Simulation summary

[DFT (PBEsol)] NbO4Ti (space group #31): E_form = -2.88 eV per atom
[WC] Cd4S3Te (space group P3m1) (remark: doubtful: it includes the strain energy of another functional's geometry): E_form = -0.53 eV per atom
[DFT-LDA] AsB4N2P (space group #44): E_form = 0.25 eV per atom
[optB88-vdW] TaPt3S6Se2 (space group P2/m) (remark: doubtful: it includes the strain energy of another functional's geometry): E_form = -0.61 eV per atom
[r2SCAN meta-GGA] MoPtSe4 (space group #10) (remark: doubtful: it includes the strain energy of another functional's geometry): E_form = -0.33 eV per atom
[PET-OMat-S (machine-learned potential)] Ba2CeS6W (space group #123): E_form = -1.37 eV per atom
[PET-OMAD-S+D3(BJ) (machine-learned potential)] As2Sb2Se3Te3 (space group #6): E_form = -0.07 eV per atom
[PBEsol+SOC] NbW7 (space group #115) (remark: doubtful: it includes the strain energy of another functional's geometry): E_form = 0.09 eV per atom
[DFT (PBE)] Co3Cu (space group #187): E_form = 0.07 eV per atom
[PBE+D3(BJ)] In2SeS (space group R3m): E_form = -0.54 eV per atom
[DFT (PBEsol)] B3Ge3Sc (space group #160): E_form = 0.45 eV per atom
[RPBE] NiPbS2 (space group P-3m1) (remark: doubtful: it includes the strain energy of another functional's geometry): E_form = -0.11 eV per atom
[PET-OMAD-S (machine-learned potential)] AsB2Ga2N3 (space group #25) (remark: doubtful: it includes the strain energy of another functional's geometry): E_form = 0.01 eV per atom
[revPBE] CN3Zr6 (space group #146) (remark: doubtful: it includes the strain energy of another functional's geometry): E_form = -1.16 eV per atom
[MACE-MPA-0 (machine-learned potential)] cubic barium stannate, optimized from Pm-3m input geometry: E_form = -2.33 eV per atom
[DFT (PBEsol)] BaHgTe2 (space group #166): E_form = -0.74 eV per atom
[r2SCAN meta-GGA] Mg2CdZnTe4 (space group P3m1) (remark: doubtful: it includes the strain energy of another functional's geometry): E_form = -0.79 eV per atom
[revPBE] I2InP2V (space group #187) (remark: doubtful: it includes the strain energy of another functional's geometry): E_form = -0.11 eV per atom
[DFT (PBEsol)] Ga4Na9 (space group #63): E_form = 0.01 eV per atom
[vdW-DF-cx] Hf4S2Se3Te3 (space group P3m1): E_form = -1.30 eV per atom
[r²SCAN+rVV10] La2LuO6Y (space group #156) (remark: doubtful: it includes the strain energy of another functional's geometry): E_form = -3.86 eV per atom
[r2SCAN meta-GGA] BiLuO6Sc2 (space group #155) (remark: doubtful: it includes the strain energy of another functional's geometry): E_form = -3.10 eV per atom
[PBE+U] KLiCoO2 (space group C2/m): E_form = -1.63 eV per atom
[DFT (PBEsol)] CoNiSe2 (space group #164): E_form = -0.26 eV per atom
[PBE+D3(BJ)] Nb2S3Se (space group #164), P-3m1 atomic arrangement with 5% mixed pairs: E_form = -1.08 eV per atom
[DFT (PBE)] InTi (space group #166): E_form = 0.00 eV per atom
[PET-MAD-S 1.6 (machine-learned potential)] Al4PSb3 (space group Pmm2): E_form = -0.33 eV per atom
[DFT (PBEsol)] Li2MgPb (space group #194): E_form = -0.25 eV per atom
[LAK] N3Ti2Zr (space group #15) (remark: doubtful: it includes the strain energy of another functional's geometry): E_form = -1.76 eV per atom
[r2SCAN meta-GGA] O9TeW2 (space group #123): E_form = -1.81 eV per atom
[r2SCAN meta-GGA] Al5As3GaP3 (space group #156): E_form = -0.65 eV per atom
[PBE+D3(BJ)] AuBiH4 (space group #65): E_form = 0.45 eV per atom